First-principles data

Calculations on boron substituting for carbon in 3C-SiC (F-43m) (3C polytype, charge +1, spin 1, about C3v symmetry, nucleus: C with 4 Si at 1.88 to 1.90 Å, 3.09 Å from the atom with the most spin, mean of 6 alike) with r2SCAN on HSE06 geometries (remark: the ground state is unsure; in a test radical the isotropic part was over 25% off the all-electron value) yield a ¹³C Fermi contact term a of 8.58 MHz and a b(¹³C) (where A∥ = a + 2b) of 3.83 MHz.
With PBEsol on HSE06 geometries, we obtain for the boron–vacancy pair in diamond (C) (charge 0, spin 1/2, about Cs symmetry, nucleus: C with 3 C at 1.49 to 1.51 Å, with the most spin, mean of 2 alike) (remark: may be spin-contaminated) a ¹³C Fermi contact term a of 144 MHz, a b(¹³C) (where A∥ = a + 2b) of 42.7 MHz and an atomic spin population (Voronoi partitioning) of 0.398 electrons.
With HSE06, we obtain for C on O's site in monoclinic HfO2 (P21/c) (charge +1, spin 1/2, on the O site with 3 Hf at a mean 2.08 Å, about C1 symmetry, nucleus: C with 1 O at 1.46 Å and 2 Hf at 2.14 to 2.20 Å, part of the defect and with the most spin) a ¹³C Fermi contact term a of 89.1 MHz, a b(¹³C) (where A∥ = a + 2b) of 64.6 MHz, an atomic spin population (Voronoi partitioning) of 0.723 electrons, a local s-channel spin population (PAW-sphere projection) of 0.025 electrons and a p-projected spin magnetization within the atom's PAW sphere of 0.349 electrons.
Calculations on a pair made of a silicon vacancy and carbon substituting for silicon in zinc blende SiGe (F-43m) (an ordered alloy, charge +1, spin 1/2, about Cs symmetry, nucleus: C with 4 Ge at 2.07 to 2.09 Å, part of the defect, 2.07 Å from the atom with the most spin) with DD-PBE0 on HSE06 geometries (remark: sensitive to the k-mesh) yield a ¹³C Fermi contact term a of 26.1 MHz, a b(¹³C) (where A∥ = a + 2b) of 4.96 MHz and an atomic spin population (Voronoi partitioning) of 0.055 electrons.
With DD-PBE0 on HSE06 geometries, we obtain for C on Al's site next to a vacancy of O in α-Al2O3 (R-3c) (charge 0, spin 1/2, about C1 symmetry, nucleus: C with 2 O at 1.47 Å and 1 Al at 2.23 Å, part of the defect and with the most spin) (remark: this charge is never the stable one) a ¹³C Fermi contact term a of 256 MHz, a b(¹³C) (where A∥ = a + 2b) of 84.3 MHz and an atomic spin population (Voronoi partitioning) of 0.764 electrons.
Calculations on carbon substituting for nitrogen in w-AlN (charge 0, spin 1/2, about Cs symmetry, nucleus: C with 4 Al at 1.93 to 2.03 Å, part of the defect and with the most spin) with r2SCAN on HSE06 geometries (remark: in a test radical the isotropic part was over 25% off the all-electron value) yield a ¹³C Fermi contact term a of 62.1 MHz and a b(¹³C) (where A∥ = a + 2b) of 55.3 MHz.
With DD-PBE0 on HSE06 geometries, we obtain for a pair made of carbon substituting for nitrogen and carbon substituting for nitrogen in beta-Si3N4 (P63/m) (charge -1, spin 1/2, on the N site with 3 Si at a mean 1.73 Å and the N site with 3 Si at a mean 1.73 Å, about C3h symmetry, nucleus: C with 3 Si at 1.78 Å, part of the defect and with the most spin, mean of 2 alike) (remark: this charge is never the stable one) a ¹³C Fermi contact term a of 71.4 MHz, a b(¹³C) (where A∥ = a + 2b) of 39.0 MHz and an atomic spin population (Voronoi partitioning) of 0.408 electrons.
With DD-PBE0 on HSE06 geometries, we obtain for a pair made of carbon at an interstitial site and substitutional antimony in diamond cubic Si (Fd-3m) (charge 0, spin 1/2, about Cs symmetry, nucleus: C with 3 Si at 1.77 to 1.80 Å, part of the defect, 1.77 Å from the atom with the most spin) (remark: rough, as it's sensitive to the k-mesh) a ¹³C Fermi contact term a of 1.50 MHz and a b(¹³C) (where A∥ = a + 2b) of 1.47 MHz.